compound, space group, case, functional, remark, result
SrMgPt2Zn, #119, "lanthanum substitutional on strontium (La_Sr), 1/5 substitution", r2SCAN, -, unit cell dimension a 4.162 Å; c-axis length 11.78 Å; average distance from the dopant site to its 16 nearest neighbors 3.408 Å; ΔV_atom/V_atom -0.298 %
B2 NiAl, Pm-3m, -, r2SCAN-L, -, density of states within about 0.4 eV of the Fermi energy 0.458 states/eV per atom
VSe2, R3m, "sheet, 1 layer", rVV10, -, net magnetic moment μ 0.3 μ_B/atom
Ru3CuNiAl5, #6, -, PET-OMat-S (machine-learned potential), -, enthalpy of formation -0.6 eV/atom
Ta2W2MoN5, #187, "hafnium substitutional on tantalum (Hf_Ta), 1/8 substitution", r2SCAN, "doubtful: the cells may differ in a second way, such as a distortion that only some of them made, so their differences needn't come from the stated change", energy of substitution -1.5 eV
NiAu5, #12, "(100) surface, 4.4 Å thin film", HSE06, doubtful: it includes the strain energy of another functional's geometry, specific surface energy 1.1 J/m2
Cu2InFeSe4, I-42m, "Cd substituting for Cu, 1 in 8", AM05, doubtful: it includes the strain energy of another functional's geometry, energy of substitution -0.5 eV
IrRhGe4, #70, -, MS1, -, density of states within about 0.4 eV of the Fermi energy 0.386 states/eV per atom
ordered Sn0.5Si0.5, #4, -, r2SCAN, -, strong-absorption edge at α = 10 × 10⁴ cm⁻¹ 1.269 eV; reflectance (589 nm) 59.02 %; refractive index at 589 nm 5.809; extinction coefficient at 589 nm 3.216; refractive index at 193 nm 0.757; extinction coefficient at 193 nm 2.426
ZrPt3Al2, #194, "silicon substitutional on aluminum (Si_Al), 1/12 substitution", optPBE-vdW, -, energy of substitution 1.1 eV
Mo4C3, #160, -, PBEsol, without LO-TO splitting, ω_max(Γ) 690 cm-1
Ni2CuSn, P4/mmm, -, WC, -, density of states within about 0.4 eV of the Fermi energy 0.522 states/eV per atom
Cu2GeTe3, #8, -, r2SCAN, -, average volume per atom 27 Å^3/atom
TiIrAl5, P4/mmm, "Ru substituting for Ir, 1 in 4", r2SCAN-L, -, density of states within about 0.4 eV of the Fermi energy 0.409 states/eV per atom
Sc5ZrIn4, #123, "neutral indium-on-scandium antisite defect (In_Sc) (site 3 of 3), 40-atom host supercell, chemical potentials taken from the elemental phases", r2SCAN+D3(BJ), -, E_form -0.2 eV
KScRu2O6, Imm2, -, PBEsol, -, density of states within about 0.2 eV of the Fermi energy 0.777 states/eV per atom; maximum spin magnetic moment on a single atom 0.000 Bohr magnetons; spin polarization near the Fermi level 25.10 %
zircon (ZrSiO4), -, "ruthenium substitutional on silicon (Ru_Si), 1/8 substitution", TM, -, net spin magnetic moment per cell 0.000 Bohr magnetons; maximum spin magnetic moment on a single atom 0.000 Bohr magnetons
InTaO4, #12, -, HSE06, -, enthalpy of formation -2.4 eV/atom
V4Cr5, I4/mmm, "(110) surface, 12.2 Å film", HSEsol, -, density of states within about 0.2 eV of the Fermi energy 0.650 states/eV per atom
NiAu4Cu3, #47, "neutral vacancy on the copper sublattice (V_Cu) (next to 8 Au, 2 Cu and 2 Ni), 32-atom host supercell, chemical potentials taken from the elemental phases", LDA, doubtful: it includes the strain energy of another functional's geometry, E_form 1.2 eV
ZrPd2Zn2, #127, -, PBEsol, -, c44 59.79 GPa; Poisson's ratio ν_H in the Hill approximation 0.335; polycrystalline longitudinal sound velocity 4.937 km s⁻¹; S-wave velocity of the polycrystalline material 2.462 km s⁻¹; Debye characteristic temperature from elastic data 330.8 K
YSb7, #8, intermediate pair configuration, PBEsol0, doubtful: it includes the strain energy of another functional's geometry, binding energy E_b of the defect pair (negative for attraction) -0.432 eV
Bi2O2Se (bismuth oxyselenide), "I4/mmm, #139", "Al at the Bi position, 1-in-10 replacement", HSE06, -, computed largest spacing between adjacent energy levels near the Fermi level 1.514 eV; computed HOMO-LUMO gap 1.514 eV
Ca10InHg5, #65, two dopants in close proximity, PET-OMat-S (machine-learned potential), -, binding energy E_b of the defect pair (negative for attraction) -0.015 eV